First-principles data

formula & symmetry & system & functional & density of states within about 0.4 eV of the Fermi energy [states/eV per atom] \\
\hline
Ti2Te & I4/mmm & neutral Ti vacancy, 27-atom cell & DFT-LDA & 0.958 \\
Ca$_2$Pd$_3$Sb & P6$_3$/mmc, No. 194 & Sn$_{Sb}$ defect, substitution level 1/6 & HSE12s & 0.416 \\
Mg$_3$Pt$_{12}$Au & P4/mmm, No. 123 & Li$_{Mg}$ defect (site 1 of 2), substitution level 1/6 & r2SCAN+D3(BJ)+SOC & 0.774 \\
Ti8PdSi2Sb4 & C2 & neutral Pd-on-Sb antisite, 30-atom cell & HSE & 0.657 \\